{"compound": "TiP", "space_group": "P63/mmc", "method": "LDA", "near-Fermi-level density of states (DOS, window half-width ≈ 0.2 eV) [states/eV per atom]": 0.347}
{"compound": "ordered Sn0.5Ge0.5O2", "space_group": "No. 109", "method": "PBE", "atomic volume [A^3/atom]": 11.2}
{"compound": "Hf1 Ni4 Sn4 Ti3", "space_group": "No. 215", "method": "PBEsol", "mass density [g/cm^3]": 8.280, "average nearest-neighbor distance [Å]": 2.552, "unit-cell parameter a [Å]": 5.915, "mean interatomic distance between hafnium and its 4 nearest neighbouring atoms [Å]": 2.589, "mean interatomic distance between titanium and its 4 nearest neighbouring atoms [Å]": 2.552}
{"compound": "Sc4SN3", "space_group": "Pm-3m", "method": "PET-OMAD-S (machine-learned potential)", "B_0 [GPa]": 165}
{"compound": "Ge4 V1 W1", "space_group": "No. 123", "method": "PBEsol", "near-Fermi-level density of states (DOS, window half-width ≈ 0.2 eV) [states/eV per atom]": 0.376, "unscreened plasma energy averaged over polarisation directions [eV]": 3.517, "intraband plasma frequency ω_p (E ∥ ab) [eV]": 4.013, "Drude plasma frequency for light polarized along c [eV]": 2.210, "orientation-averaged ρλ product [10⁻¹⁶ Ω m²]": 17.88, "ab-plane ρ × λ [10⁻¹⁶ Ω m²]": 13.89}
{"compound": "ZrInN2", "space_group": "P4/mmm", "method": "LDA", "atomic volume [A^3/atom]": 12.3}
{"compound": "B2 MgAg", "system": "external pressure of 2.5 GPa", "method": "r2SCAN", "near-Fermi-level density of states (DOS, window half-width ≈ 0.2 eV) [states/eV per atom]": 0.260, "mean Fermi speed [10⁵ m/s]": 13.31}
{"compound": "Nb3VN4", "space_group": "P-6m2", "method": "PBE", "near-Fermi-level density of states (DOS, window half-width ≈ 0.2 eV) [states/eV per atom]": 0.268}